First-principles data

| compound | symmetry | system | method | remark | result |
|---|---|---|---|---|---|
| Tl2Te3 (thallium telluride) | C2/c, monoclinic | (11-1) surface plane | r²SCAN+rVV10 | - | specific surface energy 0.3 J m-2 |
| Ta15Sr8SbO48 | P1, triclinic | - | r²SCANh | - | calculated electronic band gap E_g with SOC included 4.70 eV; D_calc 7.58 g/cc; energy relative to competing phases 2 meV atom⁻¹ |
| TiGeSi | Cmcm, orthorhombic | (010) surface plane | RPBE | - | RPBE E_ads(H2O, molecular) -0.06 eV |
| La2Pd2O7 (lanthanum palladium oxide) | Fd-3m, cubic | (111) surface plane | r²SCAN+rVV10 | may be polar | specific surface energy 1.4 J m-2 |
| ZrGe2O6 | C2/c, monoclinic | (110) surface plane | r2SCAN | - | specific surface energy 0.9 J m-2 |
| Y8Sc23CrO48 (yttrium scandium chromium oxide) | P2, monoclinic | - | r2SCAN | - | volume 13 Å3/atom |
| Ti2NbO6 | P-31m | - | r2SCAN | - | specific surface energy of the easiest face in its most favourable termination 0.87 J m-2 |
| tetragonal GaAgS2 | - | (110) surface plane | HSE06, as a correction to r²SCAN+rVV10 | - | HSE06 ionization potential 6.51 eV; HSE06 electron affinity of the most stable surface 4.15 eV |